DFT results

Zn(CH$_2$)(CH$_3$) + OH abstraction channel of the gas-phase O + Zn(CH$_3$)$_2$ reaction / ωB97M-V//ωB97X-D3(BJ) / reaction enthalpy at 298 K -10.5 kJ/mol / Gibbs energy of reaction at 100 °C and 1 bar -21.8 kJ/mol / Gibbs energy of reaction at 200 °C and 1 bar -25.1 kJ/mol / Gibbs energy of reaction at 300 °C and 1 bar -28.5 kJ/mol / Gibbs energy of reaction at 400 °C and 1 bar -31.9 kJ/mol